When a surface N atom (bonded to 3 Al, and to Al of the adsorbate; level with the adsorbate-free surface's top heavy atom; one of 2 alike) beside intact adsorbed AlCl3 on bare AlN(10-10) surface (coverage 1.08 × 10¹⁴ cm⁻²) is calculated with r²SCAN+rVV10 (remark: at best metastable, as a reacted form is lower), the shortest bond length N-Al is 1.83 Å, the longest bond length N-Al is 1.93 Å and the bond length N-Al (to the adsorbate) is 1.98 Å.